Calculated properties

V2AlC in P63/mmc, MAX-phase structure, in shear on (10-10) along [-12-10], other stresses relaxed by r2SCAN meta-GGA -> distance between the Al-Al neighbours that the load stretches most (at 17.5% shear strain) 3.167 Å, distance between the Al-Al neighbours that the load stretches most (at 21% shear strain) 3.235 Å, distance between the Al-Al neighbours that the load stretches most (at 24.5% shear strain) 3.305 Å, distance between the Al-Al neighbours that the load stretches most (at 26.2% shear strain) 3.340 Å, distance between the Al-Al neighbours that the load stretches most (at 28% shear strain) 3.377 Å